First-principles data

Hf₃PtSe₈ (space group C2/m), 2D sheet, 1 layer by r2SCAN+D3(BJ) => CBM depth below vacuum 4.79 eV
Sr₃Ga₂As₄ (space group C2/m) by SG4 => density of states within about 0.4 eV of the Fermi energy 0.128 states/eV per atom
Ga₅P₂As₂Sb (space group C2), Si_{Ga} (next to 2 As and 2 P), 1 in 15 by HSE06 => calculated largest energy gap near the Fermi level 1.508 eV, calculated electronic gap between occupied and empty levels 0.000 eV
ZnMoF₆ (space group R3̄) by HSE12s => net magnetization 0.25 μB per atom